When GeSnSi2O8 in P2/m is calculated with PBEsol, the bulk modulus B0 is 251 GPa.
We ran PBE on HfWO4 in Cmmm and found that its bulk modulus B0 is 229 GPa.